Calculations on Hdmap adsorbed on Al-terminated NiAl(100) (Hdmap: 1-dimethylamino-2-propanol) with rev-vdW-DF2 yield a shortest O–Al bond length between adsorbate and surface of 1.98 Å, a shortest N–Al bond length between adsorbate and surface of 2.25 Å, a r_max(C–C), adsorbate-internal bonds of 1.53 Å, a carbon–oxygen bond length in the adsorbate of 1.47 Å and a d_max(C-N) within the adsorbate of 1.50 Å.
With rev-vdW-DF2, we obtain for Al(hfac)(CH3)2 adsorbed on Al/Cu-terminated η2-CuAl(001) (axes b < c < a) (hfac: hexafluoroacetylacetonate) a shortest O–Al bond length between adsorbate and surface of 1.92 Å, a shortest C–Al bond length between adsorbate and surface of 2.19 Å, a d_max(Al-C) within the adsorbate of 1.97 Å, a d_max(Al-O) within the adsorbate of 1.92 Å, a d_max(O-C) within the adsorbate of 1.46 Å and a r_max(C–C), adsorbate-internal bonds of 1.52 Å.